Computed values

SnGe (F-43m) was studied in r2SCAN, where its ρ equals 5.52 g/cc, its E_hull (compound itself excluded from the hull) equals 30 meV/atom, its E_coh per atom equals 3.54 eV per atom and its density of states at the Fermi level equals 0.00 per eV per atom. tantalum borate (TaBO4) (I41/a) was studied in r2SCAN, where its ρ equals 8.71 g/cc, its E_hull (compound itself excluded from the hull) equals 208 meV/atom and its E_coh per atom equals 6.97 eV per atom. In the lab, TaBO4 (behierite, I41/amd) shows a density of 7.86 g/cm³. Within r2SCAN, Cu4MgNb2Te8 (I-42m) is found to have a ρ of 5.49 g/cc, an E_hull (compound itself excluded from the hull) of 62 meV/atom and an E_coh per atom of 3.63 eV per atom. Within r2SCAN, aluminum orthoborate (AlBO3) (C2/c) is found to have a ρ of 3.81 g/cc, an E_hull (compound itself excluded from the hull) of 51 meV/atom and an E_coh per atom of 6.57 eV per atom. Within r2SCAN, the scandium molybdenum nitride Sc2MoN4 (Fd-3m) is found to have a ρ of 4.73 g/cc, an E_hull (compound itself excluded from the hull) of 120 meV/atom and an E_coh per atom of 6.01 eV per atom. Within r2SCAN, CaZnGaSi5As2 (P-3m1) is found to have a ρ of 3.69 g/cc, an E_hull (compound itself excluded from the hull) of 23 meV/atom and an E_coh per atom of 3.92 eV per atom. Within r2SCAN, Ta3B2C (Cmmm) is found to have a ρ of 14.00 g/cc, an E_hull (compound itself excluded from the hull) of 97 meV/atom and a density of states at the Fermi level of 0.43 per eV per atom. Within r2SCAN+D4, silicon telluride (Si2Te3) (P-31m) is found to have a ρ of 5.12 g/cc, an E_hull (compound itself excluded from the hull) of 108 meV/atom and a density of states at the Fermi level of 0.41 per eV per atom. As measured, Si2Te3 (hexagonal, P-31c) has a density of 4.5 g/cm³. MgCN2 (R-3m) was studied in r2SCAN+rVV10, where its ρ equals 2.50 g/cc, its E_hull (compound itself excluded from the hull) equals -325 meV/atom and its E_coh per atom equals 5.57 eV per atom. Within rev-vdW-DF2, ZrSiTe (P4/nmm) is found to have a ρ of 6.28 g/cc, an E_hull (compound itself excluded from the hull) of -48 meV/atom and a density of states at the Fermi level of 0.16 per eV per atom. When it is measured, the density is 6.309 g/cm³ (tetragonal, X-ray density from lattice parameters). Li2MgAg (Fm-3m) was studied in r2SCAN, where its ρ equals 3.56 g/cc, its E_hull (compound itself excluded from the hull) equals 44 meV/atom, its E_coh per atom equals 2.04 eV per atom and its density of states at the Fermi level equals 0.37 per eV per atom. Within PBEsol, Ba2TiTaO6 (Fm-3m) is found to have a ρ of 7.63 g/cc, an E_hull (compound itself excluded from the hull) of -7 meV/atom and a density of states at the Fermi level of 0.22 per eV per atom. Within r2SCAN, intermetallic LaPd2Cd3 (P6/mmm) is found to have a ρ of 8.85 g/cc, an E_hull (compound itself excluded from the hull) of 44 meV/atom, an E_coh per atom of 3.09 eV per atom and a density of states at the Fermi level of 0.70 per eV per atom. Within r2SCAN, HfTiSnO6 (P21/c) is found to have a ρ of 7.14 g/cc, an E_hull (compound itself excluded from the hull) of 37 meV/atom and an E_coh per atom of 6.45 eV per atom. Within r2SCAN+rVV10, rubidium cadmium chloride (RbCdCl3) (Pnma) is found to have a ρ of 3.80 g/cc, an E_hull (compound itself excluded from the hull) of -26 meV/atom and an E_coh per atom of 3.05 eV per atom. lithium metavanadate (LiVO3) (R3c) was studied in PBEsol, where its ρ equals 3.75 g/cc and its E_hull (compound itself excluded from the hull) equals 19 meV/atom. When LiVO3 (C2/c) is measured, the density is 3.005 g/cm³ (single crystal, Archimedes). Within r2SCAN+rVV10, Cs2HgGeTe4 (Fddd) is found to have a ρ of 5.21 g/cc, an E_hull (compound itself excluded from the hull) of 50 meV/atom and an E_coh per atom of 2.66 eV per atom. Within r2SCAN, MgAl3ON3 (Pmn21) is found to have a ρ of 3.14 g/cc, an E_hull (compound itself excluded from the hull) of 114 meV/atom and an E_coh per atom of 5.56 eV per atom. Within r2SCAN+rVV10, Ta3S2 (Aem2) is found to have a ρ of 11.13 g/cc, an E_hull (compound itself excluded from the hull) of -38 meV/atom, an E_coh per atom of 7.13 eV per atom and a density of states at the Fermi level of 0.07 per eV per atom. LiPtSbS3 (P212121) was studied in r2SCAN+rVV10, where its ρ equals 5.69 g/cc, its E_hull (compound itself excluded from the hull) equals 4 meV/atom and its E_coh per atom equals 3.99 eV per atom. Within r2SCAN+rVV10, TlSe-type In0.5Ga0.5Te (I4/mcm) is found to have a ρ of 6.12 g/cc, an E_hull (compound itself excluded from the hull) of 79 meV/atom, an E_coh per atom of 3.02 eV per atom and a density of states at the Fermi level of 0.05 per eV per atom. Within r2SCAN, intermetallic LiAu2Sn (Fm-3m) is found to have a ρ of 11.92 g/cc, an E_hull (compound itself excluded from the hull) of 19 meV/atom, an E_coh per atom of 3.27 eV per atom and a density of states at the Fermi level of 0.27 per eV per atom. Within r2SCAN+rVV10, the sodium thorium arsenide Na2ThAs2 (P-3m1) is found to have a ρ of 5.45 g/cc, an E_hull (compound itself excluded from the hull) of -12 meV/atom and an E_coh per atom of 3.98 eV per atom. intermetallic Sc3Ru4Sn (Im-3m) was studied in SCAN, where its ρ equals 8.50 g/cc and its density of states at the Fermi level equals 0.57 per eV per atom.